First-principles data

We ran r²SCAN on tetragonal CaIrSi₃ (space group I4mm, No. 107) and found that its DOS within ~0.4 eV of E_F is 0.347 states/eV per atom.
When neutral V_Ca in hexagonal CaLaSn (space group P6₃/mmc, No. 194) (36 atoms per supercell) is calculated with r²SCAN, the DOS within ~0.4 eV of E_F is 0.579 states/eV per atom.
We ran GGA-PBE on tetragonal K₂NO₈I (space group I4̄m2, No. 119) (remark: doubtful: the average over energy may be far from the value at the Fermi level itself, and can even change the other way) and found that its DOS within ~0.4 eV of E_F is 0.635 states/eV per atom.
When a neutral Ti vacancy in TiNi6Al (space group P4/mmm) (32-atom cell) is calculated with GGA-PBE (remark: doubtful), the DOS within ~0.4 eV of E_F is 0.823 states/eV per atom and the spin polarization P close to the Fermi level is -32.83 %.
We ran WC on orthorhombic Re₂MoO₉ (space group Cmmm, No. 65) and found that its DOS within ~0.4 eV of E_F is 0.306 states/eV per atom.
When orthorhombic Pb₂GeSn (space group Pmm2, No. 25) is calculated with PW91, the DOS within ~0.4 eV of E_F is 0.232 states/eV per atom.
When cubic TaNbCo₄ (space group F4̄3m, No. 216) is calculated with GGA-PBEsol, the DOS within ~0.4 eV of E_F is 1.453 states/eV per atom and the spin polarization P close to the Fermi level is -5.21 %.
When neutral V_C (site 1 of 2) in trigonal Ta₆C₂N (space group P312, No. 149) (27 atoms per supercell) is calculated with r²SCAN, the DOS within ~0.4 eV of E_F is 0.406 states/eV per atom.
We ran GGA-PBE on Sb_Sn in zinc-blende SnGe (1-in-16 replacement) and found that its DOS within ~0.4 eV of E_F is 0.132 states/eV per atom.
When Cd_Ga in rhombohedral InGaPSb (space group R3m, No. 160) (Cd doping level: 14.3%) is calculated with GGA-PBEsol, the DOS within ~0.4 eV of E_F is 0.142 states/eV per atom.
When orthorhombic Zr₅ScGaTe₂ (space group Amm2, No. 38) is calculated with SCAN, the DOS within ~0.4 eV of E_F is 0.479 states/eV per atom.
When neutral Zr_Ru in B2 ZrRu (32 atoms per supercell) is calculated with r²SCAN, the DOS within ~0.4 eV of E_F is 0.455 states/eV per atom.
When Fe4Te7S (space group R3) is calculated with GGA-PBE, the DOS within ~0.4 eV of E_F is 0.355 states/eV per atom and the FeTe₂–FeS₂ mixing energy (Pa3̄ endmembers as reference) is 56.57 meV/atom.
When trigonal HfNbSnS₆ (space group P3m1, No. 156) is calculated with r²SCAN+D3(BJ), the DOS within ~0.4 eV of E_F is 0.237 states/eV per atom.
When a sheet of NbSSe (+1% in-plane biaxial strain) is calculated with GFN1-xTB (tight binding), the DOS within ~0.4 eV of E_F is 0.950 states/eV per atom.
We ran GGA-PBEsol on hexagonal LaPd₂Zn (space group P6₃/mmc, No. 194) and found that its DOS within ~0.4 eV of E_F is 0.452 states/eV per atom.
When A7 Sb is calculated with revPBE, the DOS within ~0.4 eV of E_F is 0.182 states/eV per atom.
We ran PBE+D3(BJ) on Pb_Cu in rhombohedral CuAlTe₂ (space group R3̄m, No. 166) (1-in-7 replacement) (remark: doubtful) and found that its DOS within ~0.4 eV of E_F is 0.324 states/eV per atom.
We ran DFT-LDA on hexagonal NbMoTe₄ (space group P6̄m2, No. 187) and found that its DOS within ~0.4 eV of E_F is 0.460 states/eV per atom.
When monoclinic TaNbWSe₆ (space group Cm, No. 8) is calculated with optB88-vdW (remark: doubtful: the average over energy may be far from the value at the Fermi level itself, and can even change the other way), the DOS within ~0.4 eV of E_F is 0.406 states/eV per atom.
When a neutral O interstitial in TaB (space group Fm-3m) (32-atom cell) is calculated with GGA-PBEsol, the DOS within ~0.4 eV of E_F is 0.207 states/eV per atom.
We ran GGA-PBE on a neutral H interstitial in PdTe2 (space group P-3m1) (27-atom cell) and found that its DOS within ~0.4 eV of E_F is 0.438 states/eV per atom.
When hexagonal NbC (space group P6₃/mmc, No. 194) is calculated with r²SCAN, the DOS within ~0.4 eV of E_F is 0.432 states/eV per atom.
When trigonal MoP (space group P3m1, No. 156) (+1.2% biaxial strain in the (0001) plane) is calculated with GGA-PBEsol, the DOS within ~0.4 eV of E_F is 0.406 states/eV per atom.
When a neutral S-on-Se antisite (site 1 of 3) in TaMoSSe3 (space group P3m1) (24-atom cell) is calculated with PBE+D3(BJ) (remark: doubtful), the DOS within ~0.4 eV of E_F is 0.354 states/eV per atom.
When neutral Oᵢ in orthorhombic TaMo₃S₈ (space group Pmm2, No. 25) (24 atoms per supercell) is calculated with r²SCAN+D3(BJ), the DOS within ~0.4 eV of E_F is 0.205 states/eV per atom.
We ran PW91 on neutral Si_Ge in tetragonal WMoGeSi₃ (space group P4mm, No. 99) (24 atoms per supercell) and found that its DOS within ~0.4 eV of E_F is 0.138 states/eV per atom.
When rhombohedral Sr₃CdIrO₆ (space group R3̄c, No. 167) is calculated with DFT-LDA (remark: doubtful), the DOS within ~0.4 eV of E_F is 0.365 states/eV per atom and the spin polarization P close to the Fermi level is -26.29 %.
When neutral V_Nb (site 3 of 3) in monoclinic TaNb₃S₈ (space group P2/m, No. 10) (24 atoms per supercell) is calculated with PBE+D3(BJ), the DOS within ~0.4 eV of E_F is 0.463 states/eV per atom.
We ran r²SCAN+SOC on SnCdSeTe (space group R3m) and found that its DOS within ~0.4 eV of E_F is 0.128 states/eV per atom.
We ran GGA-PBE on N_C (site 4 of 4) in trigonal SnSi₅C₄Ge₂ (space group P3m1, No. 156) (1-in-12 replacement) and found that its DOS within ~0.4 eV of E_F is 0.194 states/eV per atom.
When Zr_Hf (next to 1 C and 5 N) in monoclinic Hf₄CN₃ (space group C2/m, No. 12) (Zr doping level: 25%) is calculated with GGA-PBEsol, the DOS within ~0.4 eV of E_F is 0.268 states/eV per atom.